Simulation summary

According to HISS, the (101) surface of Ag2CdI4 (space group I-42m) (22.7 Å film) has a calculated smallest direct gap of 3.535 eV.
According to HSE06+D3(BJ), a sheet of InSbTe3 (space group Pnma) (4 layers) has a calculated smallest direct gap of 1.264 eV and a hole mass (harmonic mean over directions) of 0.394 m_e.
According to HSEsol, the (010) face of K₂PbSeTe (space group P2₁/m, no. 11) (t_film = 13.5 Å) has a calculated smallest direct gap of 1.804 eV.
At the HSE06 level, the (112̄0) face of ScInS₂ (space group P6₃/mmc, no. 194) (t_film = 5.5 Å) shows a calculated smallest direct gap of 1.953 eV.
At the HSE06 level, the (110) surface of Ba4PoI4 (space group C2/m) (9.2 Å film) shows a calculated smallest direct gap of 0.323 eV.
At the HSE06 level, the (100) face of K₂MgGeS₄ (space group I4̄2m, no. 121) (t_film = 3.8 Å) shows a calculated smallest direct gap of 3.821 eV.
At the TASK level, the (100) face of silver metaborate (space group C2/c, no. 15) (t_film = 8.7 Å) shows a calculated smallest direct gap of 2.426 eV.
According to HISS, the (100) face of GaAl₄P₂As₃ (space group I4̄m2, no. 119) (t_film = 4.0 Å) has a calculated smallest direct gap of 3.096 eV.